## α-cristobalite SiO₂(101) with a single-silanol surface concentration of 4.9 × 10¹⁴ cm⁻², reaction O-Sn(iPr)(NMe2)2* + NH3 → O-Sn(iPr)(NH2)(NMe2)* + HNMe2 (co-reactant's ligand exchange; following O-H* + Sn(iPr)(NMe2)3 → O-Sn(iPr)(NMe2)2* + HNMe2; the grafted Sn is bonded to one O of the surface), cell area 1.63 nm²
HSE06-D3(BJ)//r2SCAN+rVV10 with a ωB97M-V cluster correction results
remark: not checked against measurements
binding energy of the reactant to the surface (negative if bound): -0.67 eV
overall reaction energy ΔE (isolated reactants → isolated products): 0.18 eV
reaction energy ΔE from non-interacting reactants to adsorbed products, desorption not included: -0.32 eV
E_des of the gas-phase product: 0.50 eV